* baddeleyite-type HfO2, zirconium atom occupying a hafnium lattice site (ZrHf), 12.5% Zr: DFT-PBEsol calculated width of the largest electronic gap close to E_F 3.874 eV, calculated energy gap between occupied and unoccupied states 3.874 eV; vs lab value: undoped HfO2 (monoclinic, P21/c): band gap = 5.7 eV